Computed values

- Rb2CaHfSe4 (space group C2/m), (010) surface, 8.1 Å thick film: DFT (PBEsol) mean distance to the nearest neighbour 2.795 Å, distance between the film's outermost nuclei 6.716 Å, shortest distance between two atoms 2.490 Å
- K2PdAs2 (space group Cmcm), (100) surface, 13.2 Å thick film: RPBE calculated smallest direct gap 0.230 eV
- Sb2SSeTe (space group R3m), Sn substituting for Sb (3-fold site), 1 in 14: PBE+D3(BJ) substitution energy -0.2 eV
- CoCuAl (space group F-43m), (110) surface, 9.7 Å thick film: DFT (PBEsol) work function 4.6 eV
- tetragonal NaBH4 (space group P4_2/nmc): PET-OMat-S (machine-learned potential) volume 9 Å³ per atom
- ZnSiAsBi (space group R3m): DFT (PBEsol) density of states within about 0.2 eV of the Fermi level 0.056 states/eV per atom
- CrPSe4 (space group C2/m), 2D sheet, 1L: HSE06 hybrid DFT electron affinity 4.8 eV
- GeSb2STe3 (space group R3m), neutral Ge-on-Te antisite (next to 6 Sb), supercell size: 28 atoms: rev-vdW-DF2 mean outward shift of the defect site's first shell of neighbours -0.176 Å, largest shift of a host atom 0.460 Å